We ran transition-state theory on optB88-vdW//r²SCAN+rVV10 on the reaction [C2H3O2]* + Ru(C6H6)(chd) → [C2H3O2]Ru(C6H6)* + chd (Ru(C6H6)(chd) = (benzene)(1,3-cyclohexadiene)ruthenium) at a full inhibitor layer of acetic acid (bound by AcOH + OH* → C2H3O2* + H2O; 3.4 per nm²), less one molecule per cell, on a-SiO₂ with an OH site density of 4.1 sites/nm² (lateral cell area 1.45 nm², under 10 Pa of gas) (remark: not checked against measurements; from a constrained structure, not a true saddle; one patch of a glass that a learned potential made; other bonds change too; the constraint may raise the top; the slab has a lower form; the true top may be higher; with estimated vibrations) and found that its log10 of the site-normalised net rate (s⁻¹) at 150 °C, parallel reactions not considered is -25.7, its log10 of the site-normalised net rate (s⁻¹) at 250 °C, parallel reactions not considered is -21.1 and its log10 of the site-normalised net rate (s⁻¹) at 350 °C, parallel reactions not considered is -17.9. When the etch step F2(g) → F (on a further Si) + F (on its neighbour Si and a further Si), with the surface's Si-Si parted (the first reaction of F2 near the Ge-Si back bond of (*Si)2GeF2; once the site has reacted with 1 F2; Ge in place of the reacting Si atom) on Si(100)-(2×1) passivated with one F per dimer atom (two per dimer) (simulation cell with a 1.18 nm² cross-section parallel to the surface) is calculated with rev-vdW-DF2//r²SCAN+rVV10 (remark: r2SCAN+rVV10 missed its lab check on barriers; another bond may react more easily; the saddle may be that of another motion), the ΔE‡ relative to the adsorbed state is 0.04 eV, the transition state energy with respect to the separated reactants is -0.06 eV, the energy barrier for the back reaction is 5.32 eV and the effective activation energy Ea,eff (largest uphill climb from any state to a later one) is 0.04 eV. When the gas-phase reaction MoCl3 → MoCl2 + Cl is calculated with a collision-limit estimate on ωB97M(2)//PBE0-D3(BJ) with Lindemann falloff (remark: not checked against measurements), the log10(k_max / s⁻¹) at 300 °C in 100 Pa N₂, with k_max an upper bound on the rate constant is -21.5. We ran r2SCAN meta-GGA on F on C's site in 4H-SiC (space group P63mc) (on the quasi-cubic site of C, net spin 0 μB at charge +3 and 1 μB at charge +2, in a metastable form at charge +3) (remark: one charge is never the lowest (negative U); such energies were too low in their lab check) and found that its Eem for electron capture at q = +3 (vertical, if radiative) is 1.50 eV, its vertical optical ionization energy, electron to the conduction band, initial charge state +2 is 2.56 eV, its vertical emission energy for radiative capture of a hole by the defect in charge state +2 is 0.05 eV and its vertical absorption energy for exciting a valence band electron to the defect at charge +3 is 1.11 eV. When Os_Ru at the (101̄2) CTB in hexagonal ruthenium (space group P6₃/mmc, #194) is calculated with r2SCAN meta-GGA (remark: not checked against measurements), the ΔE_seg (smaller-volume site in the fault plane, negative = segregation favored) is 0.014 eV. When an O atom (bonded to 1 Ga and 3 Zn; 3.74 Å from the defect) at interstitial H (charge -1; as a hydroxyl; nearest metals Zn at 2.4 Å, Zn at 2.5 Å, Zn at 2.6 Å, Ga at 2.6 Å and Zn at 3.0 Å) in amorphous In-Ga-Zn oxide (In:Ga:Zn = 1:3:6) is calculated with r2SCAN meta-GGA (remark: not checked against measurements; a learned potential made the glass; metals trap two of the electrons, and in HSE06 such forms are almost never as stable as charge +1; includes a lasting rearrangement of the glass; without the cell's charged background, about 0.2 eV higher per unit of positive charge; with the core hole its sign may differ), the initial-state contribution to the O 1s binding energy shift from the average over O atoms in the defect-free film is 0.06 eV and the defect-induced initial-state shift in the O 1s binding energy of the same atom is -0.23 eV. When Ga on Zn's site next to Zn on Ga's site in InGaZnO4 (space group P2/m) (Ga and Zn ordered in rows, charge +1, spin 1/2, about C1 symmetry, nucleus: O with 1 Ga at 1.95 Å and 2 Zn at 2.04 to 2.07 Å, with the most spin) is calculated with HSE06 hybrid DFT, the p-orbital spin population in the atom's PAW sphere is 0.618 electrons. We ran HSE06 on r²SCAN geometries on an O atom (neighbours In at 2.10 Å (which has 5 O), In at 2.17 Å (5 O), In at 2.27 Å (5 O), In at 2.39 Å (6 O); 2.72 Å from the defect) at an O vacancy (charge 0; the missing O was bonded to 4 In; nearest metals In at 2.0 Å, In at 2.0 Å, In at 2.4 Å, In at 2.7 Å and In at 4.0 Å) in amorphous form of In₂O₃ (remark: such values missed their lab check; a learned potential made the glass; it may ionize in a larger cell) and found that its C_Q (e²qQ/h) of ¹⁷O is 3.30 MHz and its electric-field-gradient (EFG) asymmetry η is 0.42. We ran PBEsol (partly with r²SCAN force constants) + T-matrix and Boltzmann transport on Be substituting for Al (BeAl) in alpha-alumina (space group R3̄c, #167) (off-centre Be configuration, q = +3, n_def = 1 × 10^20 cm^-3, phonon–electron scattering omitted) (remark: the same calculation in r2SCAN missed its lab check on dopants that give free carriers; the defect's scattering is probably a little low) and found that its average inverse phonon lifetime due to defects at 2 THz is 2.0 ns⁻¹, its average inverse phonon lifetime due to defects at 3 THz is 11 ns⁻¹, its average inverse phonon lifetime due to defects at 4 THz is 87 ns⁻¹, its average inverse phonon lifetime due to defects at 6 THz is 140 ns⁻¹, its average inverse phonon lifetime due to defects at 8 THz is 200 ns⁻¹ and its average inverse phonon lifetime due to defects at 12 THz is 230 ns⁻¹. We ran ωB97M-V//ωB97X-D3(BJ) on the gas-phase dissociation AsCl2(NEtMe)⁻ → AsCl2⁻ + NEtMe (remark: not checked against measurements; a ground state's spin is unsure) and found that its dissociation energy at 0 K is 2.08 eV. We ran optB88-vdW//r²SCAN+rVV10 on the reaction [C4H9S]* + MoCp2H2 → H* + [C4H9S]MoH(C5H5)2* (MoCp2H2 = bis(cyclopentadienyl)dihydridomolybdenum) at a full inhibitor layer of butanethiol (bound by BuSH → C4H9S* + ½ H2; 5.9 per nm²), less one molecule per cell, on bare Mo(110) (1.54 nm² cell) (remark: not checked against measurements) and found that its ΔE, separated reactants → adsorbed products is -0.21 eV and its E(separated products) − E(separated reactants) is 1.77 eV. We ran scalar-relativistic r²SCAN on the beryllium–arsenic neutral-atom pair in isolation (most stable electronic state found within the spin-unrestricted approach) and found that its ⟨S²⟩ value at R = 0.1 Å is 0.75, its ⟨S²⟩ value at R = 0.125 Å is 0.75, its ⟨S²⟩ value at R = 0.15 Å is 0.75, its ⟨S²⟩ value at R = 0.2 Å is 0.75, its ⟨S²⟩ value at R = 0.25 Å is 0.75 and its ⟨S²⟩ value at R = 0.3 Å is 0.75.